Calculated properties

crystal, symmetry, system, functional, result
intermetallic Co₂PtCu₂, "Immm, #71", -, MACE-MPA-0 (machine-learned potential), volume 12.4 Å³/atom
hafnium rhodium nickel boride (Hf₃Rh₃Ni₂B), "P-62m, #189", "neutral Rh_Ni center, 27-site supercell", r2SCAN meta-GGA, mean outward shift of the defect site's first shell of neighbours 0.046 Å; largest shift of a host atom 0.060 Å